Simulation summary

r2SCAN+rVV10 gives KV2Mo2O8(AsO4) in P-1 a formation energy of -2.19 eV/atom.

r2SCAN+rVV10 predicts that In3AsSe3 in Pmm2 has a formation energy of -0.56 eV/atom.

r2SCAN gives Al4SiC4 in Pnnm a formation energy of -0.21 eV/atom.

r2SCAN gives LuScO3 in P63cm a formation energy of -3.81 eV/atom.

r2SCAN+rVV10 gives Rb3NbTeS3 in F-43m a formation energy of -1.29 eV/atom.

r2SCAN+rVV10 gives Hf4AlPb2N2 in P-6m2 (no spin) a formation energy of -0.97 eV/atom.

PBEsol gives Ti6N5 in C2/m a formation energy of -1.85 eV/atom.

r2SCAN gives MgGeP2 in Pca21 a formation energy of -0.40 eV/atom.

r2SCAN gives VW6Tl in P4/nmm a formation energy of 0.10 eV/atom.

r2SCAN gives HfTi2O6 in C2/m a formation energy of -3.44 eV/atom.

HSE06+D3 gives Li3(CO3)(OH) in P-1 a formation energy of -1.88 eV/atom.

r2SCAN gives Sr2Nb2SiO7 in P21 a formation energy of -3.02 eV/atom.